DFT results

r²SCAN+U gives Pb3Cu2O4 [Im-3m] a total magnetic moment per atom of 0.00 μB per atom.
HSE06 hybrid DFT gives K₂I₄O₁₁ [No. 1] a calculated smallest direct band-gap energy E_g,dir of 4.37 eV, a calculated E_gap with SO coupling of 4.28 eV, a density ρ of 3.84 g/cc and a formation energy ΔE_cp relative to the most competing phases of 23 meV/atom.